Calculated properties

Task: estimate the r2SCAN+rVV10 result for AuSn3Sb2 in Immm.
Answer: shortest Au–Sn bond length 2.74 angstrom and shortest Sn–Sb bond length 3.07 angstrom

Task: estimate the r2SCAN+rVV10 result for KPdPS₄ in P4₂/mnm, No. 136.
Answer: shortest P–S bond length 2.04 angstrom, shortest Pd–S bond length 2.33 angstrom and shortest K–S bond length 3.25 angstrom